With DFT (r2SCAN), we obtain for BaY$_2$Pd$_3$ [P4/mmm] a surface energy of the lowest termination of the easiest face of 0.52 J/m².

Calculations on La$_6$RhIr$_2$ [C2/c] with DFT (r2SCAN) yield a surface energy of the lowest termination of the easiest face of 0.66 J/m² and a work function of the lowest termination of the easiest face of 2.67 eV.

Calculations on BaLa$_2$PdPt$_2$ [Pnma] with r2SCAN+rVV10 yield a surface energy of the lowest termination of the easiest face of 0.44 J/m² and a work function of the lowest termination of the easiest face of 2.34 eV.

With DFT (r2SCAN), we obtain for BaMn$_4$FeGeP$_2$ [P4/mmm] a surface energy of the lowest termination of the easiest face of 0.69 J/m² and a work function of the lowest termination of the easiest face of 1.66 eV.